cobalt sulfoantimonide (CoSbS) (No. 29) by r2SCAN shifted to the HSE06 gap -> calculated blueshift of the absorption onset from the bandgap 0.24 eV, photon energy hν at the 10 per micron onset of direct absorption 1.95 eV, optical absorption coefficient for vertical transitions at a wavelength of 589 nm 20 per μm, photovoltaic efficiency limit of a 0.5 μm film from direct optical transitions 25.2 %
V3O2F5 (Immm) by r2SCAN+U shifted to the HSE06 gap -> calculated blueshift of the absorption onset from the bandgap 0.56 eV, photon energy hν at the 10 per micron onset of direct absorption 4.15 eV, optical absorption coefficient for vertical transitions at a wavelength of 589 nm 0.00 per μm, photovoltaic efficiency limit of a 0.5 μm film from direct optical transitions 6.3 %
Ca11InSb9 (No. 45) by r2SCAN+rVV10 shifted to the HSE06 gap -> calculated blueshift of the absorption onset from the bandgap 0.20 eV, photon energy hν at the 10 per micron onset of direct absorption 1.83 eV, optical absorption coefficient for vertical transitions at a wavelength of 589 nm 28 per μm, photovoltaic efficiency limit of a 0.5 μm film from direct optical transitions 28.4 %
BiMgInCl6 (No. 163) by r2SCAN shifted to the HSE06 gap + SOC -> calculated blueshift of the absorption onset from the bandgap 0.02 eV, photon energy hν at the 10 per micron onset of direct absorption 2.84 eV, optical absorption coefficient for vertical transitions at a wavelength of 589 nm 0.00 per μm, photovoltaic efficiency limit of a 0.5 μm film from direct optical transitions 8.8 %
C13H10O3S4 (No. 2) by r2SCAN+rVV10 shifted to the HSE06 gap -> calculated blueshift of the absorption onset from the bandgap 0.04 eV, photon energy hν at the 10 per micron onset of direct absorption 1.36 eV, optical absorption coefficient for vertical transitions at a wavelength of 589 nm 0.64 per μm, photovoltaic efficiency limit of a 0.5 μm film from direct optical transitions 25.6 %
Rb2Ag2SeS (No. 38) by r2SCAN+rVV10 shifted to the HSE06 gap -> calculated blueshift of the absorption onset from the bandgap 0.19 eV, photon energy hν at the 10 per micron onset of direct absorption 3.07 eV, optical absorption coefficient for vertical transitions at a wavelength of 589 nm 0.00 per μm, photovoltaic efficiency limit of a 0.5 μm film from direct optical transitions 6.6 %
CoSb2-type rhodium diphosphide by r2SCAN shifted to the HSE06 gap -> calculated blueshift of the absorption onset from the bandgap 0.58 eV, photon energy hν at the 10 per micron onset of direct absorption 1.62 eV, optical absorption coefficient for vertical transitions at a wavelength of 589 nm 24 per μm, photovoltaic efficiency limit of a 0.5 μm film from direct optical transitions 16.0 %
BaAlPbH (P3m1) by r2SCAN shifted to the HSE06 gap + SOC -> calculated blueshift of the absorption onset from the bandgap 0.15 eV, photon energy hν at the 10 per micron onset of direct absorption 1.41 eV, optical absorption coefficient for vertical transitions at a wavelength of 589 nm 36 per μm, photovoltaic efficiency limit of a 0.5 μm film from direct optical transitions 11.7 %
C17H12O3S (No. 4) by r2SCAN+rVV10 shifted to the HSE06 gap -> calculated blueshift of the absorption onset from the bandgap 0.13 eV, photon energy hν at the 10 per micron onset of direct absorption 1.93 eV, optical absorption coefficient for vertical transitions at a wavelength of 589 nm 9.7 per μm, photovoltaic efficiency limit of a 0.5 μm film from direct optical transitions 18.3 %
ZnScCrS4 (No. 74) by r2SCAN shifted to the HSE06 gap -> calculated blueshift of the absorption onset from the bandgap 0.41 eV, photon energy hν at the 10 per micron onset of direct absorption 2.81 eV, optical absorption coefficient for vertical transitions at a wavelength of 589 nm 0.16 per μm, photovoltaic efficiency limit of a 0.5 μm film from direct optical transitions 13.9 %
Zn4MnO5 (No. 8) by r2SCAN+U shifted to the HSE06 gap -> calculated blueshift of the absorption onset from the bandgap 0.08 eV, photon energy hν at the 10 per micron onset of direct absorption 3.54 eV, optical absorption coefficient for vertical transitions at a wavelength of 589 nm 2.9 per μm, photovoltaic efficiency limit of a 0.5 μm film from direct optical transitions 22.3 %
Ca3MgTe4 (No. 65) by r2SCAN shifted to the HSE06 gap + SOC -> calculated blueshift of the absorption onset from the bandgap 0.73 eV, photon energy hν at the 10 per micron onset of direct absorption 3.53 eV, optical absorption coefficient for vertical transitions at a wavelength of 589 nm 0.00 per μm, photovoltaic efficiency limit of a 0.5 μm film from direct optical transitions 7.3 %
RbPa2Br8 (No. 2) by r2SCAN+rVV10 shifted to the HSE06 gap -> calculated blueshift of the absorption onset from the bandgap 0.02 eV, photon energy hν at the 10 per micron onset of direct absorption 0.81 eV, optical absorption coefficient for vertical transitions at a wavelength of 589 nm 1.5 per μm, photovoltaic efficiency limit of a 0.5 μm film from direct optical transitions 22.7 %
Ba2UZrO6 (No. 12) by r2SCAN+U shifted to the HSE06 gap -> calculated blueshift of the absorption onset from the bandgap 0.06 eV, photon energy hν at the 10 per micron onset of direct absorption 5.70 eV, optical absorption coefficient for vertical transitions at a wavelength of 589 nm 0.00 per μm, photovoltaic efficiency limit of a 0.5 μm film from direct optical transitions 12.6 %
Na3Ca2USe6 (No. 12) by r2SCAN+rVV10 shifted to the HSE06 gap -> calculated blueshift of the absorption onset from the bandgap 0.36 eV, photon energy hν at the 10 per micron onset of direct absorption 2.89 eV, optical absorption coefficient for vertical transitions at a wavelength of 589 nm 0.00 per μm, photovoltaic efficiency limit of a 0.5 μm film from direct optical transitions 8.0 %
Ge5Si11 (No. 8) by r2SCAN shifted to the HSE06 gap -> calculated blueshift of the absorption onset from the bandgap 1.36 eV, photon energy hν at the 10 per micron onset of direct absorption 2.89 eV, optical absorption coefficient for vertical transitions at a wavelength of 589 nm 0.34 per μm, photovoltaic efficiency limit of a 0.5 μm film from direct optical transitions 7.7 %